Calculated properties

| Compound | Space group | Case | Functional | Result |
|---|---|---|---|---|
| LiScBr4 | Cmmm | - | GW (G0W0 from PBE) | calculated band gap 4.57 eV |
| ordered CdTe0.5Se0.5 | Cm | -3% uniaxial strain along [010] | PBE | volume 32.3 Å³ per atom |
| LiBiPCl | Pmn21 | - | PET-MAD-S 1.6 (machine-learned potential) | bulk modulus 22 GPa |
| NbWMo2 | Pm | +2% biaxial strain in the (001) plane, other dimensions held | PET-OMAD-S (machine-learned potential) | energy relative to the unstrained cell 20.35 meV/atom; mean in-plane stress, positive in tension 9.832 GPa |
| InGa3Al2N6 | P3m1 | - | PBEsol | mean electron effective mass 0.20 electron masses |
| ordered Sn0.5Ge0.5Bi2Te4 | C2/m | -0.75% biaxial strain in the (001) plane | PBE | lattice constant a 27.09 Å; lattice constant b 4.376 Å; lattice constant c 7.716 Å; density 7.476 g/cm³; mean distance to the nearest neighbour 3.060 Å; shortest distance from Te to its first shell of neighbours 3.008 Å |
| Ag4Cr2O5 | Fddd | - | r2SCAN | net magnetic moment 0.00 μB per atom |
| ordered Sn0.5Si0.5O2 | P2 | -1.5% uniaxial strain along [100] | rigid-ion Morse (force field) | volume 14.7 Å³ per atom |